We ran HSE06+D3(BJ) on cubic potassium tetrahydridoborate (110) (space group F-43m) (7.1 Å film) and found that its calculated smallest valence-to-conduction band gap at the same k-point is 6.169 eV.
When a neutral vacancy on the Ge sublattice (VGe) (site 2 of 5) in ordered Si$_{0.5}$Ge$_{2.5}$N$_4$ (space group Pm) (28-atom cell) is calculated with HSE03, the calculated widest band gap in the vicinity of the Fermi level is 1.510 eV, the calculated energy separation between the highest filled and lowest empty states is 0.000 eV, the net magnetic moment of the simulation cell (spin only) is 3.999 μ_B and the highest spin magnetic moment among all atomic sites is 0.792 μ_B.
When the (010) surface of InGaPAs (space group Cm) (4.1 Å film) is calculated with HSE06@PBE, the calculated smallest valence-to-conduction band gap at the same k-point is 2.509 eV.
We ran PBE on the (110) surface plane of HfSiO$_4$ (hafnium(IV) silicate) (space group I4$_1$/amd) (11.6 Å film) and found that its calculated smallest valence-to-conduction band gap at the same k-point is 4.609 eV.